1. Ba$_{8}$Pt$_{5}$ (Amm2, orthorhombic), point defect V$_\text{Ba}$ (q = 0) (4-fold site), supercell of 26 atoms: rev-vdW-DF2 electronic density of states near the Fermi level (within about 0.4 eV) 0.607 states/eV per atom
2. YZn$_{4}$Ga$_{2}$ (110) surface (Cmmm, orthorhombic), t$_{film}$ = 11.6 Å: LDA (remark: doubtful: it includes the strain energy of another functional's geometry) specific surface energy 1.63 J/m^2
3. Sc$_{10}$Ga$_{3}$Sb$_{3}$ (P$\bar{6}$2m, hexagonal), point defect Sc$_\text{Sb}$ (q = 0), supercell of 32 atoms: LDA electronic density of states near the Fermi level (within about 0.4 eV) 0.979 states/eV per atom
4. InSbSe3, Pb substituting for In in a sheet, 1 in 4: LDA (remark: doubtful) workfunction 5.52 eV